compound & symmetry & case & theory & remark & result \\
\hline
pair of neutral Ni and Bi atoms in vacuum & - & lowest electronic state found, relative to the separate atoms & scalar-relativistic r2SCAN & not checked against measurements; lacks spin-orbit coupling, which matters here & V(r = 1 Å) 196.3 eV; V(r = 1.1 Å) 123.2 eV; V(r = 1.2 Å) 77.53 eV; V(r = 1.3 Å) 48.65 eV; V(r = 1.4 Å) 30.48 eV; V(r = 1.5 Å) 18.91 eV \\
MgO & Fm$\bar{3}$m & in tension along [110], other stresses relaxed & r2SCAN & - & volume change at 1% tensile strain 0.7 %; volume change at 2.5% tensile strain 1.6 %; volume change at 5% tensile strain 3.4 %; volume change at 7.5% tensile strain 5.1 %; volume change at 10% tensile strain 7.0 %; volume change at 12.5% tensile strain 8.9 % \\
4H-SiC & P6$_{3}$mc & Mo$_\text{i}$, net spin 3 μB at charge +3 and 2 μB at charge +2 & HISS & the spin is unsure; this method missed its lab check & (3+/2+) level relative to the valence band maximum 0.61 eV; (3+/2+) level's depth below the conduction band minimum 3.07 eV \\
InP & - & (Be$_\text{In}$ + H$_\text{i}$) complex, charge 0, C3v symmetry, local vibrational mode: the 3rd highest of 7 found about its light atoms, a bend or wag of H across its bond to P, 2-fold degenerate & r2SCAN & further local modes may be missing & ω$_{harm}$ 500 1/cm; harmonic vibrational frequency (64-site supercell, single k-point) 502 1/cm \\
vacant O site with hydrogen introduced, located close to where amorphous Al$_{2}$O$_{3}$ meets the (001) face of bixbyite In$_{2}$O$_{3}$ & - & 2.4 Å into the bixbyite In2O3 from interface 1 & TASK & one site in one model; the passivant doesn't stay bonded at the defect; its depth differs with its charge; the same calculation in HSE06 missed its lab check & ε(+3/+1) relative to the valence band maximum of bixbyite In$_{2}$O$_{3}$ 1.58 eV \\
CoAl & Pm-3m & S trapped at a vacancy of Al, S next to 8 Co and 6 Al, including the vacancy's formation, S taken from S2 gas, removed Al referred to the pure element & r2SCAN+rVV10 on rescaled r2SCAN geometries & not checked against measurements; run without spin, though r2SCAN would give the crystal moments & dissolution energy neglecting zero-point vibrations 2.52 eV; solution energy E$_{sol}$ with r²SCAN ZPE 2.53 eV \\
the reaction Si3H8* + Cl* → SiH3SiH2SiH2* + HCl* on Si-terminated hexagonal MoSi2(10-11) & - & - & harmonic transition-state theory on optB88-vdW//rev-vdW-DF2 & the same calculation in rev-vdW-DF2 missed its lab check on barriers; a lower path, on which other bonds change too, may exist & base-10 logarithm of the per-site forward rate constant in s⁻¹ at 200 °C and unit coverages -6.2; base-10 logarithm of the per-site forward rate constant in s⁻¹ at 300 °C and unit coverages -2.9; base-10 logarithm of the per-site forward rate constant in s⁻¹ at 400 °C and unit coverages -0.6 \\
ligand-exchange pathway from Al(CH$_{3}$)$_{2}$Cl + AlI$_{3}$ to Al(CH$_{3}$)$_{2}$I + AlClI$_{2}$ in the gas phase & - & - & collision-limit rate theory on CCSD(T)//ωB97X-D3(BJ) & not checked against measurements; no saddle was found, and the real rate may be far lower & log10 of the upper-bound bimolecular rate constant in cm³/(molecule·s) at 100 °C (high-pressure limit) -9.8; log10 of the upper-bound bimolecular rate constant in cm³/(molecule·s) at 200 °C (high-pressure limit) -9.7; log10 of the upper-bound bimolecular rate constant in cm³/(molecule·s) at 300 °C (high-pressure limit) -9.7; log10 of the upper-bound bimolecular rate constant in cm³/(molecule·s) at 400 °C (high-pressure limit) -9.6 \\